monoclinic hafnia (space group #14), molybdenum-on-hafnium substitution (Mo_{Hf}), total magnetization (μB): 1 for q = +1, 2 for q = 0; HSE06 (remark: such energies were too low in their lab check); vertical luminescence energy for conduction-band electron capture, initial defect charge +1: 2.06 eV; optical ionization energy (vertical) for electron detrapping from charge 0: 4.09 eV
4H-silicon carbide (space group #186), boron interstitial defect (B_{i}), N↑ − N↓ equivalent to 0 μB at q = +1 and 1 μB at q = 0, higher-lying local minimum at q = +1; DD-r2SCAN (remark: one charge is never the lowest (negative U); such values missed their lab check); vertical luminescence energy for conduction-band electron capture, initial defect charge +1: 0.93 eV; optical ionization energy (vertical) for electron detrapping from charge 0: 1.92 eV; vertical emission energy for radiative hole capture at charge state 0: 1.58 eV; E_abs for hole photoemission to the valence band from q = +1 (vertical): 2.57 eV
β-silicon nitride, hydrogen interstitial defect (H_{i}), N↑ − N↓ equivalent to 1 μB at q = 0 and 0 μB at q = -1, higher-lying local minimum at q = 0; HSE06 (remark: one charge is never the lowest (negative U); such energies were too low in their lab check); vertical luminescence energy for conduction-band electron capture, initial defect charge 0: 2.04 eV; optical ionization energy (vertical) for electron detrapping from charge -1: 5.25 eV; vertical emission energy for radiative hole capture at charge state -1: 0.51 eV; E_abs for hole photoemission to the valence band from q = 0 (vertical): 3.73 eV
β-gallium(III) oxide, arsenic-on-oxygen substitution (As_{O}), O site type: 3 × Ga at mean 1.87 Å, spin polarization 1 μB at q = +2 and 0 μB at q = +1, metastable minimum used for q = +2; DD-r2SCAN (remark: one charge is never the lowest (negative U); the host also self-traps holes; such values missed their lab check); vertical emission energy for radiative hole capture at charge state +1: 0.78 eV; E_abs for hole photoemission to the valence band from q = +2 (vertical): 3.19 eV